DFT (PBEsol) gives trigonal Mg<sub>3</sub>Mn<sub>3</sub>Se<sub>4</sub>Te<sub>2</sub> (P3m1) (biaxial ε<sub>∥</sub> = +3%, (0001) plane) (remark: not the ground state) a lowest optical phonon at the zone centre (negative if imaginary) of 22.97 cm⁻¹. r2SCAN+D3(BJ)-ATM gives BaO6SnW (P312) (using the SrSnWO6 cell parameters) a lowest optical phonon at the zone centre (negative if imaginary) of 60.83 cm⁻¹, a mean electronic relative permittivity of 3.952, a long-wavelength refractive index (mean over directions) of 1.988 and a birefringence (extraordinary less ordinary index) of -0.221. DFT (r2SCAN) predicts that monoclinic Zn<sub>2</sub>Cd<sub>2</sub>OTe<sub>3</sub> (C2) has a lowest optical phonon at the zone centre (negative if imaginary) of 46.40 cm⁻¹. DFT (PBEsol) predicts that double perovskite Sr<sub>2</sub>AlNbO<sub>6</sub> (biaxial ε<sub>∥</sub> = -0.5%, (110) plane) has a lowest optical phonon at the zone centre (negative if imaginary) of -58.90 cm⁻¹, a mean electronic relative permittivity of 4.640 and a long-wavelength refractive index (mean over directions) of 2.154. hybrid DFT (HSE06) gives Rb5H4Cl (Immm) a lowest optical phonon at the zone centre (negative if imaginary) of 28.75 cm⁻¹. DFT (r2SCAN) gives In3AlO6 (P-6m2) (+0.8% uniaxial strain along [11-20]) a lowest optical phonon at the zone centre (negative if imaginary) of 83.19 cm⁻¹. hybrid DFT (HSE06) predicts that rhombohedral BaRh<sub>2</sub>Sn (R-3m) has a lowest optical phonon at the zone centre (negative if imaginary) of 57.86 cm⁻¹. DFT (r2SCAN) gives hexagonal Zr<sub>5</sub>Ta (P-62m) (using the Ti<sub>5</sub>Ta cell parameters) a lowest optical phonon at the zone centre (negative if imaginary) of -66.61 cm⁻¹. DFT (PBEsol) gives triclinic In<sub>2</sub>P<sub>2</sub>S<sub>2</sub>Te<sub>5</sub>Se (P1) (uniaxial strain ε = -0.5% along [010]) a lowest optical phonon at the zone centre (negative if imaginary) of 26.32 cm⁻¹. DFT (PBEsol) predicts that D022 VAl3 (I4/mmm) (-0.5% biaxial strain in the (110) plane) has a lowest optical phonon at the zone centre (negative if imaginary) of 224.6 cm⁻¹. hybrid DFT (HSE06) gives rhombohedral CdPb<sub>3</sub>S<sub>3</sub>Se (R3m) a lowest optical phonon at the zone centre (negative if imaginary) of 36.99 cm⁻¹. DFT (r2SCAN) predicts that cubic Cu<sub>2</sub>P (Fm-3m) has a lowest optical phonon at the zone centre (negative if imaginary) of 149.2 cm⁻¹, an electron-phonon coupling constant λ of 0.296 and an electrons' mean free path at 300 K of 11.70 nm. rVV10 gives trigonal Re<sub>3</sub>SnS<sub>6</sub>Se<sub>2</sub> (P3m1) a lowest optical phonon at the zone centre (negative if imaginary) of 13.78 cm⁻¹. DFT (PBEsol) gives monoclinic Ag<sub>2</sub>CdGeSeTe<sub>3</sub> (Cm) (uniaxial strain ε = +2% along [100]) a lowest optical phonon at the zone centre (negative if imaginary) of 26.81 cm⁻¹. DFT (PBEsol) gives triclinic In<sub>2</sub>AlGaS<sub>4</sub> (P1) (using the In<sub>2</sub>AlGaSe<sub>4</sub> cell parameters) a lowest optical phonon at the zone centre (negative if imaginary) of 34.30 cm⁻¹, a mean electronic relative permittivity of 8.115 and a long-wavelength refractive index (mean over directions) of 2.849. DFT (r2SCAN) predicts that trigonal Cd<sub>2</sub>Zn<sub>2</sub>SeTe<sub>3</sub> (P3m1) has a lowest optical phonon at the zone centre (negative if imaginary) of 26.64 cm⁻¹. r2SCAN+D3(BJ) predicts that Al4TeSeS2 (#160) (at a pressure of 2 GPa) has a lowest optical phonon at the zone centre (negative if imaginary) of 30.23 cm⁻¹. DFT (PBEsol) predicts that Pb2Cd2S3Te (Cm) (+1.6% uniaxial strain along [010], other dimensions held) (remark: doubtful: this method may have relaxed the cell to another structure than the given one) has a lowest optical phonon at the zone centre (negative if imaginary) of 39.32 cm⁻¹. rVV10 gives orthorhombic AuF<sub>2</sub> (Cmce) (under uniaxial strain of +2% in the [001] direction, other dimensions fixed) a lowest optical phonon at the zone centre (negative if imaginary) of 46.97 cm⁻¹. DFT (LDA) predicts that tetragonal Ti<sub>2</sub>MoSb (P4/mmm) has a lowest optical phonon at the zone centre (negative if imaginary) of 135.1 cm⁻¹. hybrid DFT (HSE06) gives Cd2MgAsClI2 (Pm, monoclinic) a lowest optical phonon at the zone centre (negative if imaginary) of 27.59 cm⁻¹. rVV10 predicts that tetragonal NiGe (P4/nmm) (biaxial ε<sub>∥</sub> = -3%, (110) plane) has a lowest optical phonon at the zone centre (negative if imaginary) of 99.72 cm⁻¹. DFT (PBEsol) predicts that triclinic Cd<sub>2</sub>Mg<sub>3</sub>ZnTe<sub>6</sub> (P1) has a lowest optical phonon at the zone centre (negative if imaginary) of 32.31 cm⁻¹, a mean electronic relative permittivity of 7.015 and a long-wavelength refractive index (mean over directions) of 2.649. PET-OMat-S (machine-learned potential) gives cubic Ti<sub>3</sub>Sn (Pm-3m) (+1.6% biaxial (001) strain at constant perpendicular cell length) a lowest optical phonon at the zone centre (negative if imaginary) of 139.3 cm⁻¹. hybrid DFT (HSE06) gives monoclinic AuInTe<sub>4</sub> (C2/m) (biaxial ε<sub>∥</sub> = -3%, (001) plane) a lowest optical phonon at the zone centre (negative if imaginary) of 39.01 cm⁻¹. DFT (r2SCAN) gives rhombohedral Zr<sub>3</sub>Sb<sub>2</sub> (R-3m) a lowest optical phonon at the zone centre (negative if imaginary) of 17.59 cm⁻¹. DFT (PBEsol) predicts that tetragonal Pb<sub>6</sub>HgSe<sub>7</sub> (I4/mmm) has a lowest optical phonon at the zone centre (negative if imaginary) of -33.97 cm⁻¹. optPBE-vdW gives tetragonal Ti<sub>2</sub>CuGe (P4/mmm) (biaxial ε<sub>∥</sub> = +0.5%, (001) plane) a lowest optical phonon at the zone centre (negative if imaginary) of 110.9 cm⁻¹. PET-OMat-S (machine-learned potential) gives Ru3CoNi2 (Pmmm) a lowest optical phonon at the zone centre (negative if imaginary) of 102.9 cm⁻¹. DFT (r2SCAN) predicts that tetragonal La<sub>2</sub>ZnO<sub>4</sub> (I4/mmm) has a lowest optical phonon at the zone centre (negative if imaginary) of 122.0 cm⁻¹. DFT (r2SCAN) predicts that monoclinic InGa<sub>3</sub>Al<sub>2</sub>P<sub>6</sub> (Cm) has a lowest optical phonon at the zone centre (negative if imaginary) of 62.11 cm⁻¹. DFT (r2SCAN) gives rhombohedral Ga<sub>5</sub>As<sub>3</sub>Sb<sub>2</sub> (R3m) a lowest optical phonon at the zone centre (negative if imaginary) of 37.84 cm⁻¹.